First-principles data

HoIn (Pm-3m) was studied in r²SCAN, where its Ho 5d partial density of states at the Fermi level per eV per Ho atom equals 0.63, its In 5s partial density of states at the Fermi level per eV per In atom equals 0.054 and its In 5p partial density of states at the Fermi level per eV per In atom equals 0.18. Li<sub>2</sub>NiTiO<sub>4</sub> (P2/m) was studied in r2SCAN+U, where its calculated direct band gap equals 2.16 eV. Y<sub>4</sub>NiSeS<sub>2</sub> (P2/m) was studied in r²SCAN, where its reflectance (λ = 450 nm) equals 29 %, its reflectance (λ = 550 nm) equals 31 %, its reflectance (λ = 633 nm) equals 35 % and its reflectance (λ = 650 nm) equals 35 %. Within r2SCAN+rVV10, Cs<sub>4</sub>PtH<sub>6</sub> (Im-3m) is found to have a d<sub>NN</sub>(Pt–H) of 1.65 Å and a d<sub>NN</sub>(Cs–H) of 3.17 Å. Within r²SCAN, Hf<sub>3</sub>InC (Cmcm) is found to have an average volume of hafnium atoms by Bader partitioning of 16.2 Å³, an average volume of indium atoms by Bader partitioning of 28.2 Å³ and an average volume of carbon atoms by Bader partitioning of 14.6 Å³. Within r²SCAN, NbVMo<sub>4</sub> (P4/mmm) is found to have a L* value of 81, an a* of -3, a CIELAB b* of 1 and a CIE 1976 a,b chroma of 3. ScMg2Sn3 (Cmmm) was studied in r²SCAN, where its D(E<sub>F</sub>) with spin-orbit interaction equals 0.43 per eV per atom. Sc8CTe4S3 (R-3m) was studied in r²SCAN, where its Sc 3d partial density of states at the Fermi level per eV per Sc atom equals 0.64, its C 2p partial density of states at the Fermi level per eV per C atom equals 0.038, its Te 5s partial density of states at the Fermi level per eV per Te atom equals 0.003, its Te 5p partial density of states at the Fermi level per eV per Te atom equals 0.067 and its S 3p partial density of states at the Fermi level per eV per S atom equals 0.033. PdAlPaO<sub>6</sub> (P312) was studied in r²SCAN, where its Pd 4d orbital occupancy per atom equals 7.8, its Pd 4d-band center vs. VBM (occupied states) equals -3.65 eV, its Al 3p orbital occupancy per atom equals 0.6, its Al 3p-band center vs. VBM (occupied states) equals -4.09 eV, its Pa 6d orbital occupancy per atom equals 1.5 and its Pa 6d-band center vs. VBM (occupied states) equals -3.66 eV. KTl<sub>3</sub>Mn<sub>2</sub>Cl<sub>9</sub> (P-3m1) was studied in r2SCAN+U+rVV10, where its D(E<sub>F</sub>) with spin-orbit interaction equals 0.15 per eV per atom. Within r2SCAN+rVV10, Sr<sub>2</sub>PdAu<sub>3</sub>Sb<sub>4</sub> (P-4m2) is found to have a Sr 4d partial density of states at the Fermi level per eV per Sr atom of 0.24, a Pd 4d partial density of states at the Fermi level per eV per Pd atom of 0.32, an Au 5d partial density of states at the Fermi level per eV per Au atom of 0.099, a Sb 5s partial density of states at the Fermi level per eV per Sb atom of 0.030 and a Sb 5p partial density of states at the Fermi level per eV per Sb atom of 0.41. Within r²SCAN, CdSnGeO<sub>5</sub> (C2/c) is found to have an E<sub>hull</sub> of 4 meV atom⁻¹, a cohesive energy E<sub>c</sub> of 4.53 eV per atom, a theoretical density of 6.25 g/cm3 and a heat of formation with spin-orbit effects included of -1.721 eV per atom. Tl<sub>6</sub>PoO<sub>12</sub> (R-3) was studied in r²SCAN, where its worst-axis ρ<sub>0λ</sub> equals 852 ×10⁻¹⁶ Ω m². CaMg<sub>14</sub>TiO<sub>16</sub> (Pmmm) was studied in r2SCAN+U, where its E<sub>form</sub> equals -2.97 eV per atom. AgAu<sub>4</sub>Zn<sub>2</sub>Al (R-3m) was studied in r²SCAN, where its volume-normalized absorption cross section of a small nanosphere in water (400–700 nm) equals 14 μm²/μm³ and its volume-normalized absorption cross section of a small nanosphere in water (700–1350 nm) equals 2.6 μm²/μm³. Sr<sub>2</sub>RhIr<sub>3</sub>Ge<sub>4</sub> (P-4m2) was studied in r²SCAN, where its d<sub>NN</sub>(Ir–Ge) equals 2.50 Å, its d<sub>NN</sub>(Rh–Ge) equals 2.50 Å and its d<sub>NN</sub>(Sr–Ir) equals 3.29 Å.